With rev-vdW-DF2, we obtain for adsorbed atomic H on Si-terminated CoSi2(111) precovered with 7.2 × 10¹⁴ I atoms/cm² (1.12 nm² cell) a shortest interfacial H–Co bond, adsorbate H to surface Co of 1.64 Å and a shortest interfacial H–Si bond, adsorbate H to surface Si of 1.70 Å.